First-principles data

interstitial Co atom in a-SiOₓ (x = 1.75), charge state 0, averaged over cells
functional: r2SCAN
remark: not checked against measurements; the glass is a bond-switching model
migration barrier over 10 Å from the lowest-energy site: 1.60 eV

otherwise H-covered AlN(0001), reaction OH* + H* → O* + H2(g) (elimination from an adsorbed fragment; the group's H leaves with the other site's H, and its O atom bonds to that site) at two neighbouring top atoms (Al-OH and Al-H), H on three top atoms in four, 1.00 nm² cell
functional: ωB97M-V//r2SCAN+rVV10
remark: not checked against measurements; the initial surface has a lower form; the surface rearranged as it relaxed
reaction energy ΔEr to the isolated products: 0.22 eV
E_rxn, adsorbed final state, no desorption: 0.04 eV

monoclinic HfO2 (P21/c), F on O's site next to Lu on Hf's site, charge +1, spin 1/2, on the O site with 3 Hf at a mean 2.08 Å, about C1 symmetry, nucleus: Hf with 7 O at 2.06 to 2.18 Å, 2.13 Å from the atom with the most spin
functional: HSE06
remark: the isotropic part lacks core polarization
¹⁷⁷Hf A-tensor eigenvalue of smallest magnitude: -18.8 MHz
¹⁷⁷Hf A-tensor eigenvalue of intermediate magnitude: -20.9 MHz
¹⁷⁷Hf A-tensor eigenvalue of largest magnitude: -21.8 MHz

one adsorbed Pb atom on an W(110) substrate
functional: r2SCAN+rVV10
remark: this method missed its lab check on metal adatoms
adatom binding energy relative to the free atom (negative = bound): -4.303 eV